Simulation summary

With r2SCAN, we obtain for rhombohedral Pt3Ca2O8 (R-3m, No. 166) a bulk elastic modulus of 133 GPa.

With r2SCAN, we obtain for monoclinic GaCa4NaO6 (C2/m, No. 12) a volume per atom of 12.6 A^3/atom.